Rh(111) (clean surface), Cl atom (bonded to 3 Rh of the surface) of the adsorbed product of the step AlCl3 → AlCl2* + Cl*, surface coverage 1.01 nm⁻² by PBEsol ΔSCF on r2SCAN+rVV10 geometries (remark: its lab check passed, but had no case like this; the product may have lower forms) -> Cl 2p3/2 binding energy (referenced to the Fermi level, calibrated to one measured line) 198.70 eV
β-Si$_{3}$N$_{4}$(0001) slab terminated by 6.0 NH$_{2}$ and 6.0 NH per square nanometer of surface, Cl atom (in CH3AlCl; bonded to Al; accepting 3 H bonds from N) of the adsorbed product of the step N-H* + AlMe2Cl → N-AlMeCl* + CH4, surface coverage 0.67 nm⁻² by PBEsol ΔSCF on r2SCAN+rVV10 geometries (remark: its lab check passed, but had no case like this; the product may have lower forms) -> E$_{B}$(Cl 2p3/2) (adsorbate-free surface E$_{vac}$ = 0, calibrated to one experimental line) 202.68 eV